Simulation summary

| Crystal | Space group | Case | Functional | Remark | Result | observed |
|---|---|---|---|---|---|---|
| cubic Na3BiSe3 | P213, cubic | under 0.5 GPa | HSE | - | calculated smallest direct gap 2.625 eV | - |
| cubic Co3Mn | Pm-3m, cubic | (001) biaxial strain, ε = +1% | MACE-MPA-0 (machine-learned potential) | - | energy relative to the unstrained cell 1.069 meV/atom; mean in-plane stress, positive in tension 1.472 GPa | - |
| AgInCr2O8 | I-4 | +0.8% biaxial strain in the (001) plane | optB88-vdW | doubtful | calculated band gap 0.41 eV | - |
| TiWCo4 | F-43m | - | GGA-PBE | - | density 10.71 g/cm³; mean distance to the nearest neighbour 2.471 Å; lattice constant a 6.619 Å; mean distance from the W site to its 16 nearest neighbours 2.775 Å | - |
| tetragonal ordered ZnS0.5Se0.5 | P-4m2, tetragonal | (110) biaxial strain, ε = +2.4% | GGA-PBE | - | volume 22.2 Å³ per atom | - |
| trigonal ordered SnS1.5Se0.5 | P3m1, trigonal | +2% (0001) biaxial strain, out-of-plane dimension fixed | GW (G0W0@PBE) | - | calculated smallest direct gap 1.667 eV | - |
| hexagonal GaN | - | - | PBE+D3 | - | calculated smallest direct gap 1.707 eV | band gap = 3.42 eV (direct) |
| monoclinic ordered W0.5Mo0.5S0.75Se1.25 | Pm, monoclinic | - | GFN1-xTB (tight binding) | - | volume 18.5 Å³ per atom | - |